Calculations on SrTiO₃ in the perovskite structure with 2 Nd and 2 Al substituting for Sr and Ti, respectively, per 8 f.u. (solid solution modeled by a single SQS, zero applied stress, Cm space group, a ≤ b ≤ c in pseudocubic notation) with PBEsol (remark: the same calculation in r2SCAN+rVV10 missed its lab check; functionals disagree on whether it's polar; the cell is polar, so this may be a frozen ferroelectric's response; omits the quantum motion that keeps real SrTiO3 non-polar) yield a soft-mode frequency (E ∥ a) of 85 cm-1, an ω_soft (E ∥ b) of 51 cm-1, a wavenumber of the soft transverse optical phonon polarised along c of 51 cm-1, a relative weight of the soft mode in the phonon part of the permittivity (E ∥ a) of 0.26, a proportion of the ionic dielectric response along b arising from the soft phonon of 0.21 and a fraction of the c-axis ionic permittivity due to the soft mode of 0.21. With LC-ωPBE-D3(BJ)/SMD//B3LYP-D4, we obtain for hydrolysis of the Si–Ge bond in the SiGe cluster model Si(GeH₃)(OH)₂-GeH₃ by H2O in aqueous solution (3 additional explicit water molecules, pure water, associative mechanism) (remark: this method missed its lab check; the change with temperature is unreliable; ωB97M-V's barriers for Ge and SiGe are far above those from measured etch rates) a log10 k (Eyring, per bond, k in s⁻¹, 80 °C, pure water) of -1.1 and a log10 k (Eyring, per bond, k in s⁻¹, 160 °C, pure water) of 0.0.